Q: What does rev-vdW-DF2//r2SCAN+rVV10 give for the reaction 1/2 H2(g) → H(surface) on initially clean Cu(100) after adsorption of 3.9 H atoms per nm² (A = 1.01 nm² per surface cell) (remark: r2SCAN+rVV10 missed its lab check)?
A: The cumulative average reaction energy up to this coverage, starting from zero is -0.10 eV and the average reaction energy from 1.0 per nm² to this coverage is -0.11 eV.

Q: What does HSE06//r2SCAN+rVV10 give for the reaction O(surface) + 2 HF(g) → 2 F(surface) + H2O(g) on fluorinated bixbyite In<sub>2</sub>O<sub>3</sub>(111) with a bridging F density of 3.4 nm⁻², after 2-for-1 replacement of 1.1 O nm⁻² by F (A = 1.78 nm² per surface cell) (remark: not checked against measurements)?
A: The cumulative average reaction energy up to this coverage, starting from zero is -1.19 eV and the average reaction energy from 0.6 per nm² to this coverage is -1.07 eV.

Task: estimate the rev-vdW-DF2//r2SCAN+rVV10 result for the reaction H2S(g) → S(surface) + H2(g) on initially clean Mo(110) after adsorption of 4.8 S atoms per nm² (A = 0.84 nm² per surface cell) (remark: r2SCAN+rVV10 missed its lab check).
Answer: cumulative average reaction energy up to this coverage, starting from zero -3.02 eV

Task: estimate the RPA@PBEsol//r2SCAN+rVV10 result for the reaction O(surface) + 2 HF(g) → 2 F(surface) + H2O(g) on restructured clean β-Ga<sub>2</sub>O<sub>3</sub>(010) after O-to-F exchange of 5.1 O nm⁻² at 2 F per O removed (A = 1.37 nm² per surface cell) (remark: not checked against measurements; a rebuilt layer, which a real surface needn't reach).
Answer: cumulative average reaction energy up to this coverage, starting from zero -2.03 eV

Q: What does r2SCAN+rVV10 give for the reaction Br(g) → Br(surface) on initially bare Si0.5Ge0.5(100), with buckled dimers (p(2×2)), after adsorbing 1.6 Br per nm² (A = 1.23 nm² per surface cell) (remark: this method missed its lab check on metals; one random arrangement of the alloy)?
A: The cumulative average reaction energy up to this coverage, starting from zero is -3.38 eV.

Task: estimate the r2SCAN+rVV10 result for the reaction 1/2 H2(g) → H(surface) on initially clean Ni(111) after adsorption of 1.6 H atoms per nm² (A = 0.62 nm² per surface cell) (remark: this method missed its lab check).
Answer: cumulative average reaction energy up to this coverage, starting from zero -0.53 eV

Task: estimate the r2SCAN+rVV10 result for the reaction Br(g) → Br(surface) on initially bare Si(100), with buckled dimers (p(2×2)), after adsorbing 5.1 Br per nm² (1.18 nm² cell) (remark: this method missed its lab check on metals).
Answer: cumulative average reaction energy up to this coverage, starting from zero -3.64 eV

Q: What does rev-vdW-DF2//r2SCAN+rVV10 give for the reaction F(g) → F(surface) on F-covered NiAl(110) at a coverage of 13.0 F atoms/nm², starting from the clean surface (A = 0.92 nm² per surface cell) (remark: r2SCAN+rVV10 missed its lab check; a rebuilt layer, which a real surface needn't reach)?
A: The cumulative average reaction energy up to this coverage, starting from zero is -5.45 eV.

Q: What does rev-vdW-DF2//r2SCAN+rVV10 give for the reaction H(surface) + 1/2 F2(g) → F(surface) + 1/2 H2(g) on 4H-SiC(0001), with one H on each top Si atom, after replacing 1.0 H per nm² by F (A = 0.98 nm² per surface cell) (remark: r2SCAN+rVV10 missed its lab check on metals; on the hexagonally stacked one of this polytype's two terraces)?
A: The cumulative average reaction energy up to this coverage, starting from zero is -4.00 eV.

Task: estimate the rev-vdW-DF2//r2SCAN+rVV10 result for the reaction 1/2 F2(g) → F(surface) on bare 2×1-reconstructed diamond(100), dimers symmetric, following fluorine adsorption to 4.0 × 10¹⁴ cm⁻² (A = 1.01 nm² per surface cell) (remark: r2SCAN+rVV10 missed its lab check on metals; r2SCAN+rVV10's magnetism here may be an artefact).
Answer: cumulative average reaction energy up to this coverage, starting from zero -3.77 eV and average reaction energy from 2.0 per nm² to this coverage -3.77 eV

Task: estimate the r2SCAN+rVV10 result for the reaction O(surface) + Br2(g) → 2 Br(surface) + 1/2 O2(g) on surface obtained from bare a-HfO<sub>2</sub> by exchanging 0.8 O per nm² for 2 Br apiece (A = 1.20 nm² per surface cell) (remark: not checked against measurements; one patch of a glass that a learned potential made).
Answer: cumulative average reaction energy up to this coverage, starting from zero -1.48 eV

Task: estimate the (RPA+rSE)@PBEsol//r2SCAN+rVV10 result for the reaction O(surface) + 2 HF(g) → 2 F(surface) + H2O(g) on F-substituted α-MoO<sub>3</sub>(010) (initially bare, 0.8 O replaced per nm², 2 F per replaced O) (A = 1.29 nm² per surface cell) (remark: not checked against measurements; rSE may overbind here; the slab may be too thin).
Answer: cumulative average reaction energy up to this coverage, starting from zero 0.00 eV